Calculated properties

Q: What does r2SCAN give for Cd1 Ge2 Mg1 O8 Zn2 (Imm2) (remark: doubtful: it includes the strain energy of another functional's geometry)?
A: The ΔE_mix vs. Imma CdZnGeO4 and Imma MgZnGeO4 is 14.42 meV per atom.